DFT results

According to DFT-r2SCAN, In2O3 (Ia-3) with P on 3.12% of the In sites (9.5×10²⁰ cm⁻³) (periodic array of neutral dopants, site beside 6 O, at the undoped r2SCAN lattice, a competing form, moved to the site beside 6 O, site symmetry -3) (remark: not checked against measurements) has an energy relative to the preferred form with site symmetry 2 of 0.89 eV, an average distance from P to its nearest neighbors of 1.782 Å and a deviation of the phosphorus position from the ideal site of 0.00 Å.

According to DFT-r2SCAN, P-doped In2O3 (Ia-3, 6.25% of In sites substituted, 1.9×10²¹ cm⁻³) (periodic array of neutral dopants, site beside 6 O, at the undoped r2SCAN lattice, a competing form, moved to the site beside 6 O, site symmetry -3) (remark: not checked against measurements) has an energy relative to the preferred form with site symmetry 2 of 1.05 eV, an average distance from P to its nearest neighbors of 1.776 Å and a deviation of the phosphorus position from the ideal site of 0.00 Å.